Simulation summary

crystal  system  functional  remark  log10 of the reactive sticking coefficient at 300 °C, neglecting site blocking by the layer
chlorine loss from adsorbed Si2Cl6 (Si2Cl6* → SiCl2SiCl3* + Cl*) on the Si-terminated C54-TiSi2(111) slab carrying 3.7 preadsorbed CH3CH(CH3)O/nm²  1.36 nm² surface supercell  harmonic transition-state theory on RPBE//rev-vdW-DF2  the surface itself rearranges; the barrier may be too low, as DFT didn't follow the whole path; may be too fast, as any rise to the separated fragments isn't counted  -16.5
CoH(PF3)4* ⟶ CoH(PF3)3* + PF3* on Co/Si-terminated CoSi(100) with a prior PF3 areal density of 2.6 per nm²  1.56 nm² surface supercell  harmonic transition-state theory on rev-vdW-DF2  this method missed its lab check on clean surfaces' barriers; any barrier to entering the layer is left out; an earlier saddle may be higher; may be too fast, as any rise to the separated fragments isn't counted  -0.1
the reaction Al(CH3)2Cl* → Al(CH3)2* + Cl* on Al-terminated Al3Ta(110) precovered with 8.6 Cl per nm²  1.4 nm² cell  harmonic transition-state theory on rev-vdW-DF2  this method missed its lab check on clean surfaces' barriers; the layer has a lower arrangement that the search missed; the surface itself rearranges; the layer rearranges into a higher form than its reference, and a lower one may exist; may include a further rebuilding of the surface; may be too fast, as any rise to the separated fragments isn't counted  -20.1
the reaction HCOOH* → HCO* + OH* on Mo(110) precovered with 3.6 PF3 per nm²  1.12 nm² cell  harmonic transition-state theory on r2SCAN+rVV10//rev-vdW-DF2  the same calculation in rev-vdW-DF2 missed its lab check on clean surfaces' barriers; any barrier to entering the layer is left out  0.0
the reaction Ru(tmm)(CO)3* → Ru(CO)3* + tmm* on Ru(10-15) precovered with 8.9 O per nm²  1.69 nm² cell, tmm: trimethylenemethane  harmonic transition-state theory on RPBE//rev-vdW-DF2  the layer has a lower arrangement that the search missed; the layer rearranges into a higher form than its reference, and a lower one may exist; the search may have missed a lower arrangement of the layer; may be too fast, as any rise to the separated fragments isn't counted  -13.4
reaction Rh(C2H4)2(acac)* → Rh(CH3C(O)CHC(CH2)O)(C2H4)2* + H* on Rh(111) precovered with 10.2 H per nm²  1.57 nm² cell, acac: acetylacetonate  harmonic transition-state theory on RPBE//rev-vdW-DF2  any barrier to entering the layer is left out; may be too fast, as any rise to the separated fragments isn't counted  -19.2
SiH3CH3* → SiH2CH3* + H* on Si-terminated IrSi(011) (b < a < c) with 5.1 F nm⁻² preadsorbed  1.57 nm² surface supercell  harmonic transition-state theory on optB88-vdW//rev-vdW-DF2  the same calculation in rev-vdW-DF2 missed its lab check on clean surfaces' barriers; any barrier to entering the layer is left out  0.0
splitting of SiH3CH3* into CH3* and SiH3* on the silicon-terminated (111) face of CoSi2 already carrying 9.9 adsorbed chlorine atoms per square nanometer  1.12 nm² surface supercell  harmonic transition-state theory on rev-vdW-DF2  this method missed its lab check on clean surfaces' barriers; the layer has a lower arrangement that the search missed; the surface itself rearranges; may include a further rebuilding of the surface; no saddle, and the path may rise further  -28.2
CH3CH2I(ad) → CH2CH2I(ad) + H(ad) on Cp/Ir(111) (Cp precoverage 1.9 × 10¹⁴ cm⁻²)  1.61 nm² surface supercell  harmonic transition-state theory on optB88-vdW//rev-vdW-DF2  the same calculation in rev-vdW-DF2 missed its lab check on clean surfaces' barriers; the layer has a lower arrangement that the search missed; any barrier to entering the layer is left out; further bonds break past the saddle  0.0
splitting of surface-bound SiHCl3 into adsorbed SiHCl2 and one chlorine adatom on the silicon-terminated (110) face of Mo3Si precovered with 7.4 bromine atoms per square nanometer  1.35 nm² surface supercell  harmonic transition-state theory on RPBE//rev-vdW-DF2  the barrier may be too high, as the path starts above the reactants' lowest state; the layer rearranges into a higher form than its reference, and a lower one may exist; a lower path may have been missed  -37.2
surface reaction HCl(a) → Cl(a) + H(a) over Si-terminated PtSi(011) (cell axes b < a < c) precovered by F at 10.1 per nm²  1.58 nm² surface supercell  harmonic transition-state theory on r2SCAN+rVV10//rev-vdW-DF2  the same calculation in rev-vdW-DF2 missed its lab check on clean surfaces' barriers; the layer has a lower arrangement that the search missed; the barrier may be far too high, as the path may not begin at the reactant's lowest pose; the surface itself rearranges; counts from the reactant's rearranged layer; the top may be too high, as its layer is in a higher form than the reactant's; may include a further rebuilding of the surface; the saddle is mainly another motion than the bond's breaking  -5.6
MoO2Cl2* → MoOCl2* + O* on tetragonal MoSi2(112), Si-terminated, 4.0 N(CH3)2 nm⁻² precoverage  1.24 nm² surface supercell  harmonic transition-state theory on optB88-vdW//rev-vdW-DF2  the same calculation in rev-vdW-DF2 missed its lab check on clean surfaces' barriers; the surface itself rearranges; any barrier to entering the layer is left out; may be too fast, as any rise to the separated fragments isn't counted  0.0
Si3H8(ad) → SiH3SiHSiH3(ad) + H(ad) on RuSi(110) (CsCl prototype, Ru/Si-terminated) with PF3 precoverage 3.1 nm⁻²  0.97 nm² surface supercell  harmonic transition-state theory on RPBE//rev-vdW-DF2  -  -7.8
splitting of surface-bound NbCl5 into adsorbed NbCl4 and one chlorine adatom on the silicon-terminated (10-12) face of NbSi2 precovered with 9.8 hydrogen atoms per square nanometer  1.53 nm² surface supercell  harmonic transition-state theory on RPBE//rev-vdW-DF2  the surface itself rearranges; the layer rearranges into a higher form than its reference, and a lower one may exist; may be too fast, as any rise to the separated fragments isn't counted  -13.6
reaction Al(CH3)3* → Al(CH3)2* + CH3* on Al-terminated γ-TiAl(110) precovered with 17.5 F per nm²  1.37 nm² surface supercell  harmonic transition-state theory on rev-vdW-DF2  this method missed its lab check on clean surfaces' barriers; the layer has a lower arrangement that the search missed; the barrier may be too high, as the path starts above the reactants' lowest state; the surface itself rearranges; the search may have missed a lower arrangement of the layer; may include a further rebuilding of the surface; any barrier to entering the layer is left out  -4.3
reaction Ni(iPr-dad)2* → Ni(iPr-dad)* + iPr-dad* on Ni/Si-terminated NiSi(111) precovered with 0.6 iPr-dad per nm²  1.54 nm² cell, iPr-dad: 1,4-diisopropyl-1,4-diazabutadiene  harmonic transition-state theory on r2SCAN+rVV10//rev-vdW-DF2  the same calculation in rev-vdW-DF2 missed its lab check on clean surfaces' barriers; the layer rearranges into a higher form than its reference, and a lower one may exist; any barrier to entering the layer is left out; DFT didn't follow the whole path; may be too fast, as any rise to the separated fragments isn't counted  -0.7